DFT results

Crystal & Symmetry & Functional & Pt local moment [μB] \\
\hline
Ag1 Pd14 Pt1 & Amm2, No. 38 & DFT-r2SCAN & 0.44 \\